Calculated properties

Ru3Si2Zn (P4/mmm, No. 123), under 9 GPa by r2SCAN meta-GGA -> lattice parameter along the a axis 2.887 Å, unit-cell parameter c 8.858 Å, ρ_calc 9.551 g/cm^3, average nearest-neighbor distance 2.474 Å